1. c-[C(CHCH)CCHCHCH]* + O* → c-[C(CCH)CCHCHCH]* + OH* on Rh(211): optB88-vdW//rev-vdW-DF2 (remark: the same calculation in rev-vdW-DF2 missed its lab check) energy barrier measured from the isolated adsorbed reactants 1.44 eV
2. reaction Ru(acac)* + O* → Ru(CH3C(O)CHC(CH2)O)* + OH* on Ru(10-11), acac: acetylacetonate: RPBE//rev-vdW-DF2 (remark: close to its periodic image, so may depend on the cell's size; the barrier may be too low, as DFT didn't follow the whole path) energy barrier measured from the isolated adsorbed reactants 1.14 eV